formula, space group, system, measured, method, remark, result
ZnAu2O4, Fddd, -, -, r2SCAN, -, "computed smallest direct band-gap energy Eg,dir 1.24 eV"
NaCu3Re4O12, Im-3, -, -, r2SCAN, the magnetic order is undecided, magnetization M 0.10 μB per atom
(20-1)-oriented LiBaAl3N4 surface, Cm, -, -, r²SCAN+rVV10, may be polar, specific surface energy 1.27 J m-2
PbCd3Ti4O12, R-3, -, -, r2SCAN, -, shear modulus 35 GPa; Young's modulus E 87 GPa
ordered Ge0.125Si0.875, R-3m, -, -, r²SCAN+rVV10, -, formation enthalpy 0.00 eV atom⁻¹
Na3IrHg2Sn3, P-62m, -, -, r2SCAN, -, atomic volume 23.0 A^3/atom
CuAl, Pmma, -, CuAl (C2/m): formation enthalpy -9.8 kcal/mol (298 K), r2SCAN, -, formation enthalpy -0.18 eV atom⁻¹
Zr2FeH5, P4/ncc, compare: mixture, -, BEEF-vdW against the same mixture relaxed again, -, reaction energy for formation from competing phases with the BEEF-vdW functional 50 meV/atom
CuPd7S8, P-4, -, -, r2SCAN, -, magnetization M 0.00 μB per atom
(010)-oriented BeZnAsI surface, Cc, against: water, -, "band alignment (HSE06, as a correction to r²SCAN+rVV10)", a learned potential puts a cut that couldn't be used 0.08 J/m² lower, "energy difference EC − E(H⁺/H₂) at pH 7 (HSE06, vacuum scale) 0.90 eV; depth of the valence band edge below the water oxidation level at pH 7 with the HSE06 hybrid functional 0.65 eV; limiting overpotential available for splitting neutral water on the most stable crystal face at the HSE06 level 0.65 eV"
Pt3CuAg2, P-3m1, (01-13) surface, -, r²SCAN+rVV10, -, electron work function 5.07 eV
Ag16Mg7PdSi8Se32, Cm, -, -, HSEsol, -, atomic volume 24.2 A^3/atom
Co2AuGe4, R-3m, -, -, r2SCAN, -, shear modulus 47 GPa; Young's modulus E 126 GPa
(11-1)-oriented VO(NO3)3 surface, P21/c, -, -, r²SCAN+rVV10, -, specific surface energy 0.13 J m-2
Pt2MoP7F24, R3m, (12-32) surface, -, r²SCAN+rVV10, -, specific surface energy 0.13 J m-2
(331)-oriented L21 Au2HfIn surface, -, -, -, r2SCAN, -, specific surface energy 1.05 J m-2
(001)-oriented GeNb2Mo2S8 surface, P21/c, -, -, "band alignment (HSE06, as a correction to r²SCAN+rVV10)", -, lower of the electron and hole barriers from rutile TiO2 at the HSE06 level -3.40 eV; HSE06 hole injection barrier from rutile TiO2 -3.40 eV; electron barrier height Φe from rutile-phase TiO2 at the lowest-energy face calculated with HSE06 1.31 eV
WMo2Te6, Pmn21, -, -, r²SCAN+rVV10, -, ρ 8.04 g/cm^3; E_hull (compound itself excluded from the hull) 9 meV/atom; cohesive energy Ec 4.17 eV atom⁻¹; total DOS at the Fermi energy 0.17 per eV per atom
(120)-oriented NaWO3 surface, Pnma, -, -, r2SCAN, perhaps lowered by a distortion, specific surface energy 1.43 J m-2
AuAlF8, P-1, -, -, r²SCAN+rVV10, -, shear modulus 23 GPa; Young's modulus E 54 GPa
BaPd2Sn, Pmmn, -, -, r2SCAN, -, magnetization M 0.00 μB per atom
Rb2Cu3O4, C2/m, -, -, r²SCAN+U+rVV10, -, formation enthalpy -1.02 eV atom⁻¹
Y2O2Se, I4/mmm, -, -, r²SCAN+rVV10, -, shear modulus 33 GPa; Young's modulus E 89 GPa
(221)-oriented BaHf6N9 surface, P-1, -, -, r2SCAN, -, specific surface energy 1.20 J m-2